Simulation summary

Task: estimate the DFT (r2SCAN) result for Nb3Rh2Pt [No. 123].
Answer: absorption of a small sphere in water (400 to 700 nm) 11 μm²/μm³ and absorption of a small sphere in water (700 to 1350 nm) 4.4 μm²/μm³

Q: What does DFT (r2SCAN) give for GdOsRhSi2 [I-4m2]?
A: The plasma frequency is 4.27 eV, the rms Fermi velocity is 6.08 ×10⁵ m/s, the resistivity times mean free path is 17.2 ×10⁻¹⁶ Ω m², the lowest plasma frequency is 3.73 eV, the highest plasma frequency is 5.17 eV and the resistivity times mean free path along best axis is 11.7 ×10⁻¹⁶ Ω m².

Task: estimate the DFT (r2SCAN) result for Mg3HfZr2N6 [No. 12].
Answer: calculated least direct gap 1.79 eV and calculated band gap with spin-orbit coupling 1.45 eV

Task: estimate the DFT (r2SCAN) result for Nb12PdIn3 [No. 47].
Answer: reflectance (450 nm) 58 %, reflectance (550 nm) 61 %, reflectance (633 nm) 65 % and reflectance (650 nm) 65 %

Q: What does DFT (r2SCAN) give for SrRuO3 [R-3c]?
A: The colour CIELAB (L*) is 48, the colour CIELAB (a*) is 8, the colour CIELAB (b*) is -11 and the colour CIELAB (C*) is 13.

Q: What does DFT (r2SCAN) give for Ni5RuRh4 [C2/m]?
A: The site moments (Ru) is 0.94 μB.

Task: estimate the r2SCAN+U result for LaY3Ti4O12 [No. 6].
Answer: elastic constant (C44) 87.2 GPa, elastic constant (C55) 73.2 GPa, elastic constant (C66) 71.7 GPa, elastic constant (C15) -9.7 GPa, elastic constant (C25) -6.0 GPa and elastic constant (C35) 6.5 GPa

Q: What does r2SCAN shifted to the HSE06 gap give for Lu2PdO4 [Cmce]?
A: The refractive index at 589 nm (along a) is 2.08, the refractive index at 589 nm (along b) is 2.66 and the refractive index at 589 nm (along c) is 2.66.

Q: What does DFT (r2SCAN) give for SrMgSn [No. 129]?
A: The states at the Fermi level per eV per atom of its element (Sr 4d) is 0.025, the states at the Fermi level per eV per atom of its element (Sn 5s) is 0.00 and the states at the Fermi level per eV per atom of its element (Sn 5p) is 0.086.

Task: estimate the r2SCAN+rVV10 shifted to the HSE06 gap result for ordered SrTe0.8S0.2 [No. 139].
Answer: refractive index at long wavelengths 2.29, electronic permittivity 5.24, refractive index at 589 nm 2.45, birefringence at long wavelengths 0.004, birefringence at 589 nm 0.010 and onset of direct absorption at 1 per μm 3.08 eV

Task: estimate the DFT (r2SCAN) result for Rh2HfGa [No. 123].
Answer: resistivity times mean free path along worst axis 30.0 ×10⁻¹⁶ Ω m²

Task: estimate the DFT (r2SCAN) result for Cs2S2O3·H2O [No. 12].
Answer: elastic constant (C11) 37.3 GPa, elastic constant (C12) 18.0 GPa, elastic constant (C13) 7.9 GPa, elastic constant (C22) 44.5 GPa, elastic constant (C23) 10.7 GPa and elastic constant (C33) 33.9 GPa

Q: What does DFT (r2SCAN) give for (H3O)NO3 [No. 33]?
A: The r2SCAN gap without the coupling is 4.43 eV.

Task: estimate the DFT (r2SCAN) result for Sr3Cu2In4 [C2/m].
Answer: plasma frequency 3.24 eV, rms Fermi velocity 4.81 ×10⁵ m/s, resistivity times mean free path 24.9 ×10⁻¹⁶ Ω m², lowest plasma frequency 2.30 eV, highest plasma frequency 4.04 eV and resistivity times mean free path along best axis 15.9 ×10⁻¹⁶ Ω m²

Q: What does r2SCAN+U give for MnCr(PO4)2 [P21/m]?
A: The elastic constant (C11) is 152 GPa, the elastic constant (C12) is 25.2 GPa, the elastic constant (C13) is 51.2 GPa, the elastic constant (C22) is 180 GPa, the elastic constant (C23) is 6.4 GPa and the elastic constant (C33) is 177 GPa.

Q: What does DFT (r2SCAN) give for LaGaSnGe [Pmmm]?
A: The electrons per atom (filled shells, Ga 4p) is 1.7, the band centre from the Fermi level (filled shells, Ga 4p) is -2.91 eV, the electrons per atom (filled shells, Sn 5s) is 1.4, the band centre from the Fermi level (filled shells, Sn 5s) is -7.02 eV, the electrons per atom (filled shells, Sn 5p) is 2.3 and the band centre from the Fermi level (filled shells, Sn 5p) is -2.76 eV.